Calculated properties

orthorhombic In₂AlNP₂ (Imm2); r²SCAN+D3(BJ); mean atomic volume: 19.5 Å³ per atom
monoclinic CaAg₂Zn₉ (C2/m), neutral vacancy on the Zn sublattice (V(Zn)) (site 2 of 3), 36-atom cell; GGA-PBEsol; DOS within ~0.4 eV of EF: 0.282 states/eV per atom